Ti4RhPd (P4/mmm) by HSE06 -> near-Fermi-level density of states (DOS, window half-width ≈ 0.2 eV) 0.459 states/eV per atom
intermetallic SrCoNi2(11-20) (R-3m, rhombohedral), film thickness 4.0 Å by PBEsol+SOC -> near-Fermi-level density of states (DOS, window half-width ≈ 0.2 eV) 1.621 states/eV per atom, maximum spin magnetic moment on a single atom 1.770 μB, magnitude of the largest atomic orbital magnetic moment 0.160 μB
intermetallic NbRh (P2/m, monoclinic) by LDA -> near-Fermi-level density of states (DOS, window half-width ≈ 0.2 eV) 0.992 states/eV per atom
Zr4CN3(11-20) (P-3m1, trigonal), film thickness 6.4 Å by HISS -> near-Fermi-level density of states (DOS, window half-width ≈ 0.2 eV) 0.445 states/eV per atom
Ti2V4W3 (P-3m1), (10-11) surface, 10.2 Å film by r2SCAN+D3(BJ) (remark: doubtful) -> near-Fermi-level density of states (DOS, window half-width ≈ 0.2 eV) 1.000 states/eV per atom, spin polarization around the Fermi energy 1.62 %, maximum spin magnetic moment on a single atom 2.224 μB
Ba2AuO4 (I4/mmm) by LDA -> near-Fermi-level density of states (DOS, window half-width ≈ 0.2 eV) 0.120 states/eV per atom
BaVS3 (barium vanadium sulfide) (C2221, orthorhombic), (110) surface plane, film thickness 17.2 Å by PBEsol -> near-Fermi-level density of states (DOS, window half-width ≈ 0.2 eV) 0.618 states/eV per atom, spin polarization around the Fermi energy 71.65 %, maximum spin magnetic moment on a single atom 0.637 μB
CoCu5Sn6 (R-3), (11-20) surface, 10.6 Å film by rVV10 (remark: doubtful) -> near-Fermi-level density of states (DOS, window half-width ≈ 0.2 eV) 0.634 states/eV per atom
TaVGe (tantalum vanadium germanide) (P4/nmm, tetragonal), (100) surface plane, film thickness 3.6 Å by PBEsol -> near-Fermi-level density of states (DOS, window half-width ≈ 0.2 eV) 1.027 states/eV per atom
intermetallic W2IrPt(110) (P4/mmm, tetragonal), film thickness 5.8 Å by HSE06 (remark: doubtful) -> near-Fermi-level density of states (DOS, window half-width ≈ 0.2 eV) 0.644 states/eV per atom
intermetallic WRh5(010) (Amm2, orthorhombic), film thickness 8.2 Å by mBEEF -> near-Fermi-level density of states (DOS, window half-width ≈ 0.2 eV) 1.179 states/eV per atom
WReS4 (tungsten rhenium sulfide) (Cm, monoclinic), isolated sheet, 2-layer stack by r2SCAN+D3(BJ) -> near-Fermi-level density of states (DOS, window half-width ≈ 0.2 eV) 0.472 states/eV per atom
MgScZnIn (F-43m), (110) surface, 16.8 Å film by HSE06 -> near-Fermi-level density of states (DOS, window half-width ≈ 0.2 eV) 0.364 states/eV per atom
intermetallic RhAuGa3(110) (C2/m, monoclinic), film thickness 8.7 Å by PBEsol -> near-Fermi-level density of states (DOS, window half-width ≈ 0.2 eV) 0.361 states/eV per atom
intermetallic Mn3Ga2Al2, thin film exposing the (100) face, approximately 8 Å thick, indexed in the ordered unit cell, with Sn on the outermost Al sites by vdW-DF-cx -> near-Fermi-level density of states (DOS, window half-width ≈ 0.2 eV) 0.646 states/eV per atom, spin polarization around the Fermi energy -7.79 %, maximum spin magnetic moment on a single atom 2.955 μB
CaLaSi2 (Cmcm) by r2SCAN -> near-Fermi-level density of states (DOS, window half-width ≈ 0.2 eV) 0.484 states/eV per atom